{"compound": "Bi4Se4I3Br", "space_group": "Cm", "method": "r²SCAN+D4", "remark": "doubtful: it includes the strain energy of another functional's geometry", "energy of mixing from BiSeI and BiSeBr in the P21/m structure [meV/atom]": 1.662}